DFT results

We ran r2SCAN on r2SCAN+rVV10 geometries on a surface Ru atom (bonded to O and 9 Ru, and to Zn of the adsorbate; 1.2 Å below the adsorbate-free surface's top heavy atom) beside intact adsorbed ZnEt2 on Ru(0001), with a quarter layer of O in hcp hollows (2×2) (coverage 0.57 per nm²) (remark: at best metastable, as a reacted form is lower) and found that its ground-state partial charge on Ru from Bader analysis is 0.17 e and its QTAIM charge of Ru in the presence of the core hole, including the hole's charge is -0.14 e.